Simulation summary

## bare Co(0001) surface, surface Co atom (bonded to H and 9 Co, and to O of the adsorbate; 0.1 Å above the adsorbate-free surface's top heavy atom) beside the adsorbed product of the step H2O → OH* + H* (H2O dissociates at a bond to H), θ = 1.19 nm⁻²
PBEsol ΔSCF on r²SCAN+rVV10 geometries results
remark: its calibration, in a metal, may not carry over; the product may have lower forms; about the mean of a spin-split line
EB(Co 2p3/2) (EF = 0, calibrated to one experimental line): 778.17 eV

## O-covered Ir(111) (0.25 ML, fcc sites, 2×2), Co atom (in C3CoNO4; bonded to N, 2 C and O, and to Ir of the surface) of reacted Co(CO)3(NO) (split into C2CoNO3 (on Ir) and CO (on Ir and O)), θ = 0.98 nm⁻²
r²SCAN ΔSCF on r²SCAN+rVV10 geometries results
remark: its lab check passed, but had no case like this; its calibration, in a metal, may not carry over; other products may be lower; less sure for a transition metal in a compound
EB(Co 2p3/2) (EF = 0, calibrated to one experimental line): 778.95 eV

## clean CoSi2(111) surface with Si–Co–Si trilayer termination, surface Co atom (bonded to 7 Si, and to Zr of the adsorbate; 0.6 Å below the adsorbate-free surface's top heavy atom; one of 3 alike) beside intact adsorbed ZrCp(NMe2)3, θ = 0.91 nm⁻²
PBEsol ΔSCF on r²SCAN+rVV10 geometries results
remark: its lab check passed, but had no case like this; partly dissociated, with a bond stretched by over 18%; its calibration, in a metal, may not carry over
EB(Co 2p3/2) (EF = 0, calibrated to one experimental line): 778.43 eV